Calculated properties

Within DFT-r2SCAN, La4Co2Ag5 (P2/m) is found to have a volume scaling exponent of the magnetic moment of 2.61 and a K of 50.9 GPa.
CrGa2Sb2 (Ibam) was studied in DFT-r2SCAN (remark: metallic, and in good metals electrons carry most of the heat), where its ratio of bulk modulus to shear modulus equals 1.34, its v_l equals 4.69 km s⁻¹, its transverse sound velocity equals 2.87 km s⁻¹, its average sound speed v_avg equals 3.17 km s⁻¹, its Debye temperature θ_D equals 343 K and its κ_min equals 0.77 W m⁻¹ K⁻¹.